formula  space group  method  remark  calculated band gap [eV]
KPmF4  P4/mmm  r2SCAN  4f levels left out  7.36
MgPo  F-43m  HSEsol  -  1.82
LaMgNi4H7  F-43m  r2SCAN  -  0.00
ordered K0.5Na0.5HgCl3  Pmc2_1  HSE06  -  3.65
RbMn4P3  P4/mmm  r2SCAN+rVV10  -  0.37
Y2Ir5B4  Cmmm  r2SCAN  -  0.00
CsAuTe  Pmma  HSE06  -  1.78
KScW2O8  P-3m1  HSE06  -  5.81
LaAg2BS4  I-42m  HSE06  -  1.02
Ba3Zr3O6N2  P4/mmm  r2SCAN  -  1.88
OsInGa2  P4_2/mnm  r2SCAN  -  0.10
Y5Mg7Ga4Si2  Pmm2  r2SCAN  -  0.00
CsPO2F2  Pnma  r2SCAN0  -  8.47
BPO4  P-43n  DD-RSH-CAM  -  12.27
InRe3Te4Br2  C2/m  HSE06  -  1.40
K2HgTe2  Ibam  PBE  -  1.19